First-principles data

crystal & case & theory & remark & result \\
\hline
amorphous InGaZnO4 with 6.9 OH per nm² & reaction OH* + BuSH → SBu* + H2O (BuSH = butanethiol), 1.16 nm² cell & r2SCAN+rVV10 & one patch of a glass that a learned potential made; the slab has a lower form & bond distance of the new Ga-S bond in the final state 2.77 Å \\
amorphous SiO2 with 4.1 OH per nm² & tricarbonyl(cycloheptatriene)molybdenum adsorbed on a full inhibitor layer of butylphosphonic acid (bound by BuPO3H2 + OH* → PC4H10O3* + H2O; 3.4 per nm²), less one molecule per cell,, 1.45 nm² cell & optB88-vdW//r2SCAN+rVV10 & not checked against measurements; one patch of a glass that a learned potential made; the slab has a lower form & molecular E$_{ads}$, negative for exothermic adsorption -1.03 eV \\